We ran DFT (PBEsol) on 2H-ZnS (initial structure: wurtzite) (remark: doubtful: the k-mesh, or the interpolation on it, may be too coarse) and found that its energy relative to the P63mc (form 1) structure is 1.53 meV/atom.
We ran DFT (PBE) on 6H-SiC (No. 186) (starting from P63mc structure 2) and found that its energy relative to the P63mc (form 1) structure is -0.02 meV/atom.